Computed values

Formula & Space group & System & measured & Method & Remark & CBM effective mass [m0] \\
\hline
COS & R3m & - & - & r²SCAN+D3(BJ) & - & 1.65 \\
cubic RbPbRhF6 & F-43m & at 4 GPa & - & r²SCAN & - & 1.05 \\
rhombohedral Al4P3As & R3m & - & - & HSE & - & 0.31 \\
orthorhombic C6H3I3 & P212121 & at 1.5 GPa & - & r²SCAN & doubtful & 2.26 \\
rhombohedral Mg3HgZnS5 & R3m & - & - & mBEEF & - & 0.27 \\
monoclinic TiS3 (titanium trisulfide) & P21/m & +1.5% shear strain between [010] and [001] & - & GLLB-SC & - & 0.77 \\
monoclinic Si3CSe8 & C2 & - & - & GGA-PBEsol & - & 0.82 \\
Mg2PbZnTe4 & Pm & - & - & AK13 & - & 0.50 \\
zinc-blende magnesium telluride & - & at 3 GPa & - & MGGAC & - & 0.37 \\
monoclinic Ca2SiO4 (dicalcium silicate) & P21/m & - & - & TM & - & 0.51 \\
rhombohedral NaCdI3 & R-3 & -1% biaxial strain in the (0001) plane & - & vdW-DF2 & - & 0.25 \\
Kr & Fm-3m & at 8 GPa & Kr (solid, Fm-3m) at ambient pressure: electron mass = 0.5 m_e (from Wannier series of methyl iodide impurity, impurity absorption spectra) & HSE06+D3 & - & 0.34 \\
delafossite copper indium oxide & R-3m & +1.12% shear strain between [0001] and [11-20] & - & r²SCAN+rVV10 & - & 0.51 \\
C6H12Se2 & P-1 & - & - & rVV10 & - & 2.53 \\
monoclinic Ag2CdGeS3Se & Cm & - & - & GGA-PBEsol & doubtful: the gap is so narrow that the bands may be inverted & 0.06 \\
trigonal Cd6TeS5 & P31m & - & - & HSE & - & 0.16 \\